Crystal & Symmetry & Case & Theory & Remark & Result \\
\hline
4H-SiC(0001) that is otherwise covered with H & - & reaction B(CH3)3(g) → B(CH3)2* + CH3* (dissociative adsorption) at two neighbouring top atoms (bare Si and bare Si), 0.98 nm² cell & rev-vdW-DF2//r²SCAN+rVV10 & r2SCAN+rVV10 missed its lab check on barriers; a spin crossing wasn't calculated & energy barrier measured from the adsorbed state 0.13 eV; E$_a$,rev 1.82 eV; overall activation energy, largest rise from any state to a later one 0.13 eV \\
β-silicon nitride & No. 176 & C interstitial, charge +1, spin 1/2, about C1 symmetry, nucleus: Si with 4 N at 1.71 to 1.91 Å, 2.76 Å from the atom with the most spin & DD-PBE0 on HSE06 geometries & the isotropic part lacks core polarization & ²⁹Si isotropic hyperfine coupling constant -55.9 MHz; ²⁹Si anisotropic HFCC A$_{aniso}$ (A∥ = A$_{iso}$ + 2A_aniso) -3.90 MHz \\
amorphous In-Ga-Zn-O (In:Ga:Zn = 1:4:1) & - & Ga atom (neighbours O at 1.83, 1.88 and 1.95 Å; H at 1.57 and 1.98 Å; nearest metal Zn at 3.02 Å; 1.57 Å from the defect) at an O vacancy holding two H (charge 0; as two H on metals; the missing O was bonded to 3 Ga; nearest metals Ga at 1.8 Å, Ga at 2.0 Å, Ga at 2.4 Å, Ga at 2.8 Å and Zn at 3.2 Å) & HSE06 ΔSCF on r²SCAN geometries & not checked against measurements; a learned potential made the glass & Ga 2p BE shift vs. mean Ga BE of the defect-free film -0.12 eV \\
free-standing ZrO$_2$ slab (parent phase: polar orthorhombic Pca21, orientation: (011), cation layers: 8) & - & polar axis c, with 1 × (NH2⁻ added on the positive face and H⁺ added on the negative face) per 38 Å² cell & r²SCAN+rVV10 & not checked against measurements & γ$_{surf}$ (mean of both faces, relative to the crystal and free NH3 at 0 K) 1.5 J/m^2; energy with respect to the bulk monoclinic (P21/c) phase and isolated NH$_3$ at 0 K 472.1 meV per cation; energy of the parent bulk crystal relative to the bulk monoclinic (P21/c) phase 34.8 meV per cation \\
gas-phase dissociative ionization e⁻ + VMe → V + CH3⁺ + 2 e⁻ & - & - & r²SCAN-D4//ωB97X-D3(BJ) & not checked against measurements; a ground state's spin is unsure & 0 K thermochemical limit for the reaction 12.88 eV \\
B–O bond scission of BO* to B* + O* over the Al/Sc termination of Al$_3$Sc(111) & - & - & harmonic transition-state theory on optB88-vdW//rev-vdW-DF2 & the same calculation in rev-vdW-DF2 missed its lab check on barriers; the saddle has no imaginary mode on a rigid slab; the surface itself rearranges & log10(k$_1$/s⁻¹), forward step, T = 200 °C 7.5; log10(k$_1$/s⁻¹), forward step, T = 300 °C 8.4; log10(k$_1$/s⁻¹), forward step, T = 400 °C 9.0 \\
SiH$_3$Cl* dissociation to SiH$_3$* + Cl* on the CoSi$_2$(110) surface exposing both Co and Si & - & - & optB88-vdW//rev-vdW-DF2 & the same calculation in rev-vdW-DF2 missed its lab check; it probably has a faster way to split & activation energy from the adsorbed reactant 0.56 eV; transition-state energy relative to the gas-phase reactant 0.07 eV \\
melt-quenched amorphous InGaZnO$_4$ (quench rate 3 K/ps) & - & O atom (neighbours Ga at 1.93 Å (which has 4 O), Ga at 1.98 Å (5 O), Zn at 2.06 Å (4 O), In at 2.33 Å (6 O); 2.44 Å from the defect) at an O vacancy (charge 0; the missing O was bonded to 1 In, 1 Ga and 2 Zn; nearest metals Zn at 1.4 Å, Zn at 1.7 Å, In at 2.3 Å, Ga at 2.7 Å and Ga at 3.1 Å) & DFT-r2SCAN & such values missed their lab check; a learned potential made the glass; includes a lasting rearrangement of the glass & ¹⁷O QCC (C_Q) -3.39 MHz; asymmetry η$_Q$ of the quadrupole coupling tensor 0.60 \\